Within DFT-PBEsol, a (110) slab of tetragonal Co2TaTi (space group No. 123) (4.0 Å film) is found to have a specific surface energy of 2.3 J/m2.

Within DFT-PBEsol, the (010) surface of SrGaP (space group Pnma) (9.1 Å film) is found to have a specific surface energy of 0.9 J/m2.

A (110) slab of tetragonal Ni4Ru (space group No. 87) (11.9 Å film) was studied in r²SCAN+rVV10, where its specific surface energy equals 3.1 J/m2.

Within r²SCAN+rVV10, the (100) surface of MgZnSe2 (space group Pna21) (10.6 Å film) is found to have a specific surface energy of 0.5 J/m2.

Within optB88-vdW, a (110) slab of tetragonal ZnPt5 (space group No. 123) (9.7 Å film) (remark: doubtful: it includes the strain energy of another functional's geometry) is found to have a specific surface energy of 2.0 J/m2.

Within DFT-r2SCAN, a (010) slab of orthorhombic AuKSe (space group No. 63) (12.2 Å film) is found to have a specific surface energy of 0.2 J/m2.

A (100) slab of orthorhombic CrV5 (space group No. 65) (8.3 Å film) was studied in DFT-PBEsol, where its specific surface energy equals 2.8 J/m2.

A (010) slab of alpha-OsP4 (4.7 Å film) was studied in DFT-PBEsol, where its specific surface energy equals 1.7 J/m2.